CoCuLaGe2 (I-4m2, No. 119)
functional: DFT-PBEsol
total magnetic moment per atom: 0.19 μB per atom

IrTiBr6 (C2/c, No. 15)
functional: DFT (LDA)
total magnetic moment per atom: 0.12 μB per atom

NiIBr (R3m), sheet, 2 layers
functional: DFT (LDA)
total magnetic moment per atom: 0.00 μB per atom

L12 NiFe3
functional: DFT (LDA)
total magnetic moment per atom: 2.14 μB per atom

neodymium nitride (Fm-3m, No. 225)
functional: HSE06+D3(BJ)
total magnetic moment per atom: 1.50 μB per atom
measured: saturation moment per atom = 1.55 μB (NaCl type, 0 K)

Ce2O3 (P-3m1), (0001) surface, 11.9 Å film
functional: DFT-PBEsol
total magnetic moment per atom: 0.40 μB per atom

double perovskite OsCaBa2O6(110) surface, 6.0 Å thick film
functional: DFT-PBE
total magnetic moment per atom: 0.20 μB per atom

Mn2S3O (Pmn21, No. 31)
functional: DFT-PBEsol
remark: not the ground state
total magnetic moment per atom: 0.94 μB per atom

Mn2SiGe(001) surface (P21, No. 4), 4.6 Å thick film
functional: DFT-PBE
total magnetic moment per atom: 1.19 μB per atom

Mn2TiB6 (R-3m, No. 166)
functional: revPBE
total magnetic moment per atom: 0.50 μB per atom

MnFe (Pm-3m), (110) surface, 5.9 Å film
functional: DFT (LDA)
total magnetic moment per atom: 1.44 μB per atom

VTaTi2O8 (P1, No. 1)
functional: DFT-PBE
total magnetic moment per atom: 0.17 μB per atom

SnRuSr2O6 (I4/m, No. 87)
functional: RPBE
total magnetic moment per atom: 0.20 μB per atom

TaVC2 (Pmm2)
functional: DFT-PBE
total magnetic moment per atom: 0.28 μB per atom

CoRu (R-3m), (11-20) surface, 9.0 Å film
functional: DFT-PBEsol
remark: doubtful
total magnetic moment per atom: 0.69 μB per atom

RuLa2LiO6(010) surface (P21/c, No. 14), 8.7 Å thick film
functional: DFT-PBE
remark: not the ground state
total magnetic moment per atom: 0.30 μB per atom

FeCo, slab cut parallel to the (110) plane, roughly 10 angstroms thick
functional: DFT-PBE
total magnetic moment per atom: 2.23 μB per atom

Fe3Co3LiSi3Ge (R3m, No. 160)
functional: DFT-PBE
total magnetic moment per atom: 0.53 μB per atom

IrCo6 (C2/m), (100) surface, 8.2 Å film
functional: DFT-PBE
total magnetic moment per atom: 1.52 μB per atom

CoPd3Ni2 (C2/m)
functional: DFT (LDA)
total magnetic moment per atom: 0.72 μB per atom

Ni2RhPt2Ru (C2, No. 5)
functional: DFT-PBEsol
total magnetic moment per atom: 0.17 μB per atom

scheelite-type yttrium chromate(V)
functional: DFT-PBEsol
total magnetic moment per atom: 0.17 μB per atom

PdCo(11-20) surface (R-3m, No. 166), 8.0 Å thick film
functional: DFT-PBEsol
total magnetic moment per atom: 1.16 μB per atom

NiCoFe2 (P4/mmm, No. 123)
functional: DFT-PBE
total magnetic moment per atom: 1.99 μB per atom

VSnS4 (C2/m), sheet, 2 layers
functional: rVV10
total magnetic moment per atom: 0.12 μB per atom

Cr2SbBr2I (Pmm2), sheet, 2 layers
functional: HSE03
total magnetic moment per atom: 1.07 μB per atom

face-centered cubic nickel(001) surface, 10.4 Å thick film
functional: rSCAN
remark: doubtful
total magnetic moment per atom: 0.76 μB per atom

VHfSe4 (C2/m, No. 12), nanosheet, thickness of 2 layers
functional: DFT-PBEsol
total magnetic moment per atom: 0.19 μB per atom

CrTiO4(010) surface (Cmmm, No. 65), 13.0 Å thick film
functional: DFT-PBE
total magnetic moment per atom: 0.33 μB per atom

Ni3Cu (Pm-3m, No. 221)
functional: PW91
remark: doubtful
total magnetic moment per atom: 0.33 μB per atom

Cr2SbTe(11-20) surface (P-6m2, No. 187), 8.0 Å thick film
functional: DFT-PBEsol
total magnetic moment per atom: 1.62 μB per atom

CoCu (P2/m), (001) surface, 6.1 Å film
functional: DFT-PBEsol
total magnetic moment per atom: 0.84 μB per atom